First-principles data

- Mg$_{3}$In$_{2}$Se$_{6}$ (R$\bar{3}$m, no. 166): r²SCAN+rVV10 E$_{b}$ (hydrogenic donor) 15.4 meV, hydrogenic donor radius 37.2 Å, effective static dielectric constant seen by a point charge 12.6
- Cd$_{2}$Ge$_{2}$As$_{3}$P (C2, no. 5): r²SCAN E$_{b}$ (hydrogenic donor) 2.1 meV, hydrogenic donor radius 219.0 Å, effective static dielectric constant seen by a point charge 16.0